[harmonic transition-state theory on optB88-vdW//rev-vdW-DF2] dissociation of adsorbed SiHBr into SiBr* and H* on Si-terminated t-MoSi2(112) (tetragonal) (remark: the same calculation in rev-vdW-DF2 missed its lab check on barriers; the barrier may be too low, as DFT didn't follow the whole path): log10 of the forward rate coefficient in s⁻¹ at 200 °C = 6.5, log10 of the forward rate coefficient in s⁻¹ at 300 °C = 7.6, log10 of the forward rate coefficient in s⁻¹ at 400 °C = 8.4